Computed values

[GGA-PBEsol] CoTi (Pm-3m, No. 221), (110) face, 6.2 Å thick: work function φ = 4.3 eV
[HSE06@PBE] GaInO₃ (R-3, No. 148), (0001) face, 18.6 Å thick: calculated band gap = 3.5 eV [experiment: bulk GaInO3 (β-Ga2O3 type, C2/m): band gap 3.3 eV (approximate)]
[GGA-PBE] Y6GaC2Pb (P4/mmm): calculated band gap = 0.0 eV
[GGA-PBE] CuSrBaO₃ (C2/m, No. 12), (100) face, 19.5 Å thick: ⟨dNN⟩ = 2.195 Å, distance between the top and bottom atomic planes of the slab = 17.03 Å, smallest interatomic separation = 1.934 Å
[GFN1-xTB (tight binding)] ordered Sn₀.₃₇₅Si₀.₆₂₅ (Pm, No. 6): G_Hill = 27.89 GPa, Young's modulus (Voigt–Reuss–Hill average) = 74.32 GPa
[HSE06@PBE] Al₆SbAs₅ (P31m, No. 157), (10-10) face, 12.2 Å thick: electron affinity = 3.6 eV
[GGA-PBE] TiSiN2O (Cc), neutral O vacancy, 40-atom cell, from the pure elements (remark: doubtful: it includes the strain energy of another functional's geometry): defect formation energy = 5.3 eV
[GGA-PBE] La2OS2 (Pnma), (010) surface, 6.1 Å film: electron affinity = 2.7 eV
[MACE-MPA-0 (machine-learned potential)] Zr₂HfN₃ (P2₁/m, No. 11): mean atomic volume = 12 A^3/atom
[PBE+D3(BJ)] ordered InTe₀.₂₅Se₀.₂₅S₀.₅ (Cm, No. 8): calculated band gap = 0.5 eV
[SevenNet-0 (machine-learned potential)] W₃Se₄S₂, sheet: formation energy per atom = -0.7 eV/atom
[GGA-PBEsol] ordered In₁.₅Ga₀.₅O₃ (R3, No. 146), substitutional tin on the indium site (site 3 of 3), 1 in every 12 substituted: a-axis length = 5.409 Å, c-axis length = 14.26 Å, average distance from the impurity site to the 6 nearest atoms = 2.125 Å, atomic volume change ΔΩ/Ω0 = 0.819 %
[PBE+D3(BJ)] ordered HfS₀.₅Se₀.₇₅Te₀.₇₅ (P3m1, No. 156), substitutional tantalum on the hafnium site (site 3 of 4), 1 in every 12 substituted: substitution energy = 1.8 eV
[GGA-PBEsol] lonsdaleite (C) (P63/mmc), (0001) surface, 18.7 Å film, hydrogen-capped: centre-to-centre vertical distance between the film's highest and lowest atoms other than hydrogen = 17.14 Å, minimum pair distance r_min (H atoms omitted) = 1.526 Å
[r²SCAN] PdTa₂S₆ (C2/m, No. 12), sheet, 2 layers thick: work function φ = 5.6 eV
[GGA-PBEsol] CaAg (Cmcm), (100) surface, 6.1 Å film: ⟨dNN⟩ = 2.934 Å, distance between the top and bottom atomic planes of the slab = 4.017 Å, smallest interatomic separation = 2.778 Å